DFT results

[HSE06+D3(BJ)] Ga7AlSe5S3 (space group P3m1), Ge substituting for Ga (site 4 of 7), 1 in 21 (remark: doubtful): total magnetic moment per cell = 1 Bohr magnetons
[HSE06] ScHf3Al8 (space group P3m1), Sn substituting for Al (site 3 of 4), 1 in 24: substitution energy E_sub = 0.91 eV
[HSE06] PtCu3 (space group Fmmm): calculated VBM–CBM gap = 0.00 eV; vs experiment: PtCu3 (disordered fcc (A1), Fm-3m): band gap 0 eV (metallic, no gap)
[PBEsol] SnSi₆ (space group No. 12), neutral vacancy on the silicon sublattice (site 2 of 6), 42-atom host supercell (remark: doubtful): total magnetic moment per cell = 0.157 Bohr magnetons, largest atomic spin magnetic moment = 0.023 Bohr magnetons
[HSE06] (010) SrRhBi surface (space group No. 11), 9.0-Å-thick slab (remark: doubtful: it includes the strain energy of another functional's geometry): surface energy γ = 0.89 J/m^2
[PBEsol] Ba₄Au₃Al (space group No. 25), neutral vacancy on the aluminum sublattice, 32-site supercell, all Δμ = 0 relative to the elemental phases: formation enthalpy = 0.30 eV
[r2SCAN] VFe2Pd6 (space group Fmmm), (001) surface, 11.5 Å film (remark: doubtful): work function φ = 4.66 eV
[LDA] (010) MgRhSi₂ surface (space group No. 63), 4.5-Å-thick slab (remark: doubtful: it includes the strain energy of another functional's geometry): surface energy γ = 1.56 J/m^2
[PET-OMat-S (machine-learned potential)] (110) Hf₂FeCu surface (space group No. 225), 6.7-Å-thick slab: surface energy γ = 1.68 J/m^2
[r2SCAN+SOC] A15 Nb₃Si, indium substituting for silicon, substituted fraction x = 1/16: electronic DOS in a window of about ±0.4 eV centered on the Fermi energy = 0.997 states/eV per atom
[PET-OMat-S (machine-learned potential)] WMoS3Te (space group Pm), neutral Mo-on-W antisite (next to 5 S and 1 Te), 24-atom cell, from the pure elements (remark: doubtful: it includes the strain energy of another functional's geometry): formation enthalpy = -0.29 eV
[r2SCAN] Fe₂Pd₈Al (space group No. 12): electronic DOS in a window of about ±0.4 eV centered on the Fermi energy = 0.575 states/eV per atom, spin polarization near the Fermi level = -45.77 %, largest atomic spin magnetic moment = 3.509 Bohr magnetons
[r2SCAN] La₃Pt₄Ge₄ (space group No. 71): electronic DOS in a window of about ±0.4 eV centered on the Fermi energy = 0.604 states/eV per atom
[HSE06] delafossite silver aluminate (space group No. 166), phosphorus substituting for oxygen, substituted fraction x = 1/26 (remark: doubtful: it includes the strain energy of another functional's geometry): substitution energy E_sub = 6.84 eV
[HISS] (100) Zn₅SeTe₄ surface (space group No. 119), 6.4-Å-thick slab: ionization potential (IP) = 6.01 eV
[r2SCAN] Y₂Co₄Si₃P (space group No. 99), nickel substituting for cobalt (next to 4 Si), substituted fraction x = 1/16: electronic DOS in a window of about ±0.4 eV centered on the Fermi energy = 0.503 states/eV per atom, spin polarization near the Fermi level = 18.46 %, largest atomic spin magnetic moment = 0.734 Bohr magnetons
[HSE06] BaAg₂SnSeS₂Te (space group No. 1) (remark: doubtful: it includes the strain energy of another functional's geometry): mixing energy relative to BaAg₂SnSe₃Te and BaAg₂SnS₃Te in the P1 structure = 2.210 meV/atom
[MACE-MPA-0 (machine-learned potential)] TiCu₇Au₂ (space group No. 12): transverse elastic wave velocity in the polycrystal = 1.947 km s⁻¹, Debye temperature from elastic constants = 273.0 K
[r2SCAN] In₃GaAl₄As₈ (space group No. 8): unit-cell parameter a = 27.03 angstrom, cell parameter along the b axis = 4.121 angstrom, c lattice constant = 7.154 angstrom
[PET-OMat-S (machine-learned potential)] Ga₂Te₅ (digallium pentatelluride) (space group No. 12), neutral tellurium-on-gallium antisite defect, Te-rich case, periodic cell with 35 atoms (remark: doubtful: it includes the strain energy of another functional's geometry): formation enthalpy = 0.92 eV
[PBEsol] (112̄0) Ti₄GaC₂S surface (space group No. 187), 7.8-Å-thick slab: electronic DOS in a window of about ±0.2 eV centered on the Fermi energy = 0.612 states/eV per atom
[r2SCAN] In₃GaTe₃S (space group No. 8), neutral sulfur-on-indium antisite defect (4-fold site), 32-site supercell, all Δμ = 0 relative to the elemental phases: formation enthalpy = 2.43 eV
[rVV10] NaO₂ (sodium superoxide) (space group No. 205), (110) surface plane, 7.7-Å-thick slab: electron affinity = 3.25 eV
[PBEsol] ZnGaNO (space group Pmc21), (010) surface, 16.7 Å film: surface energy γ = 1.44 J/m^2